Calculated properties

At the r²SCAN on r²SCAN+rVV10 geometries level, a surface Si atom (bonded to 2 Si and Ge, and to C of the adsorbate; 0.7 Å below the adsorbate-free surface's top heavy atom) beside reacted Mo(CO)6 (split into C5MoO5 (on Ge and Si) and CO (on Si)) on clean Si₀.₅Ge₀.₅(100)-p(2×2) with buckled dimers (at a coverage of 0.82/nm²) (remark: one random arrangement of the alloy; other products may be lower) shows an initial-state Bader charge of Si (no core hole) of 0.30 e and a Bader charge on core-ionised Si, counting the hole's positive charge of -0.26 e.
At the DFT-r2SCAN level, Sc at the Si position next to Cl at the C position (ScSi–ClC) in 4H-SiC (space group P6₃mc) (4H polytype, charge -2, on the C site with 4 Si at 1.88 to 1.90 Å and the Si site with 4 C at 1.88 to 1.89 Å, atom: Si with 3 C at 1.85 to 1.86 Å and 3 Si at 2.43 to 2.51 Å, 2.6 Å from the defect) shows a ground-state partial charge on silicon from Bader analysis of 1.85 e and a Δq_Bader(Si) relative to the pristine bulk of -0.88 e.